[DFT (PBEsol)] Pt, (1 1 0) surface plane, film thickness 8.4 Å: average DOS within approximately ±0.2 eV of the Fermi level = 2.062 states/eV per atom
[DFT-LDA] NbWTe4 (space group Cm, #8): average DOS within approximately ±0.2 eV of the Fermi level = 0.564 states/eV per atom
[DFT (r2SCAN)] Ag2InSn, slab cut parallel to the (010) plane, approximately 10 Å thick, indexed in the unit cell of the ordered structure: average DOS within approximately ±0.2 eV of the Fermi level = 0.363 states/eV per atom
[DFT (r2SCAN)] PtNiAl3, slab cut parallel to the (11-20) plane, ~8 Å thick, outermost Al replaced by Ge: average DOS within approximately ±0.2 eV of the Fermi level = 0.363 states/eV per atom
[DFT-LDA] Fe3Si (space group Fm-3m), (110) surface, 9.9 Å film: average DOS within approximately ±0.2 eV of the Fermi level = 1.006 states/eV per atom, spin polarization near the Fermi level = -18.08 %, maximum atom-resolved spin moment = 2.497 Bohr magnetons
[vdW-DF-cx] RuPt (space group P-6m2), (11-20) surface, 6.8 Å film: average DOS within approximately ±0.2 eV of the Fermi level = 1.546 states/eV per atom
[PW91] TiMo5 (space group P2/m, #10), (1 0 0) surface plane, film thickness 11.0 Å: average DOS within approximately ±0.2 eV of the Fermi level = 0.925 states/eV per atom
[DFT (r2SCAN)] B2 RuTi (space group Pm-3m, #221), (1 1 0) surface plane, film thickness 8.6 Å: average DOS within approximately ±0.2 eV of the Fermi level = 0.650 states/eV per atom
[DFT-LDA] Co3B (space group Pnma), (010) surface, 9.8 Å film: average DOS within approximately ±0.2 eV of the Fermi level = 1.254 states/eV per atom, spin polarization near the Fermi level = -60.79 %, maximum atom-resolved spin moment = 1.373 Bohr magnetons
[DFT (PBEsol)] NiCu2 (space group Immm, #71) (remark: doubtful): average DOS within approximately ±0.2 eV of the Fermi level = 0.558 states/eV per atom
[PBE+D3(BJ)] Ge2RhVTe6 (space group R3, #146): average DOS within approximately ±0.2 eV of the Fermi level = 0.398 states/eV per atom, spin polarization near the Fermi level = 76.82 %, maximum atom-resolved spin moment = 1.979 Bohr magnetons
[DFT (PBE)] rock-salt ZrN, (0 0 1) surface plane, film thickness 13.8 Å: average DOS within approximately ±0.2 eV of the Fermi level = 0.308 states/eV per atom
[DFT (PBE)] EuGe2-type CaSi2, (11-20) surface plane, film thickness 5.8 Å: average DOS within approximately ±0.2 eV of the Fermi level = 0.506 states/eV per atom
[DFT-LDA] Ti2Ag, slab cut parallel to the (001) plane, film thickness ~12 Å: average DOS within approximately ±0.2 eV of the Fermi level = 1.593 states/eV per atom
[DFT (PBEsol)] ThAgPO (space group P4/nmm, #129), (1 0 0) surface plane, film thickness 5.9 Å: average DOS within approximately ±0.2 eV of the Fermi level = 0.280 states/eV per atom
[DFT (PBE)] D022-TiGa3 (space group I4/mmm, #139), (1 0 0) surface plane, film thickness 3.8 Å (remark: doubtful): average DOS within approximately ±0.2 eV of the Fermi level = 0.730 states/eV per atom